Simulation summary

monoclinic HfSnS4 (space group C2/c) was studied in rVV10, where its hole mass (harmonic mean over directions) equals 0.582 m_e, its shear modulus (Hill average) equals 19.89 GPa, its Young's modulus (Hill average) equals 50.33 GPa and its Poisson's ratio (Hill average) equals 0.265.
RbTl2NbSe4 (space group I-42m) was studied in TM, where its hole mass (harmonic mean over directions) equals 0.531 m_e.
BaAuO4 (space group P-1) was studied in DFT-r2SCAN (remark: doubtful), where its hole mass (harmonic mean over directions) equals 2.988 m_e.
Within DFT-r2SCAN, cubic Ac4SeS3Cl4 (space group P-43m) (remark: doubtful) is found to have a hole mass (harmonic mean over directions) of 1.496 m_e.
Within r2SCAN+D4, triclinic Al4TeSeS2Br4 (space group P1) is found to have a hole mass (harmonic mean over directions) of 1.283 m_e and an energy of mixing from Al2SeSBr2 and Al2TeSBr2 in the P-1 structure of 4.692 meV/atom.
Within DFT-r2SCAN, tetragonal gold(I) bromide (space group I41/amd) is found to have a hole mass (harmonic mean over directions) of 0.568 m_e.
Within BEEF-vdW, hexagonal CsBrF2 (space group P63/mmc) is found to have a hole mass (harmonic mean over directions) of 3.939 m_e, an elastic constant C11 of 15.17 GPa, an elastic constant C12 of 9.83 GPa, an elastic constant C13 of 10.66 GPa and an elastic constant C33 of 17.05 GPa.
trigonal Cu2TeF6 (space group P-31m) was studied in TASK, where its hole mass (harmonic mean over directions) equals 2.548 m_e.